Computed values

Calculations on CoPtIr2Si4 in Pm with PBEsol yield an average of the 10 shortest interatomic distances from the Ir site of 2.616 angstrom.